DFT (r2SCAN) run on a-InGaZnO4 (low density, 5.53 g/cc), O atom (bonded to 3 In and 1 Ga; to 3 In without the defect; 3.59 Å from the defect) at interstitial H (charge -1; as H on metal; nearest metals Zn at 1.6 Å, Zn at 1.7 Å, In at 3.2 Å, In at 3.4 Å and Zn at 3.4 Å) (remark: such values missed their lab check; a learned potential made the glass; usually not the lowest form at this charge) finished: ¹⁷O QCC (C_Q) = -3.41 MHz, quadrupolar asymmetry parameter η_Q = 0.78